Formula	Case	Theory	Remark	avg. bond length (stretching bonds) [angstrom]
OH-terminated α-cristobalite SiO2(101) with 4.9 single Si-OH groups per nm²	band of the Ru-N stretch of NH bonded to N and Ru (one mode per cell) at the reacting site after the step O-Ru(EtCp)* + N2H4 → O-Ru(NHNH2)* + EtCpH (earlier: Ru(EtCp)(dmpd) binds at O-H and loses dmpd as Hdmpd; dmpd = 2,4-dimethylpentadienyl), 1.6 nm² cell	rev-vdW-DF2	the product may have lower forms	2.008